Calculated properties

- r-BN in R3m: r²SCAN+rVV10 electron effective mass 0.50 m_e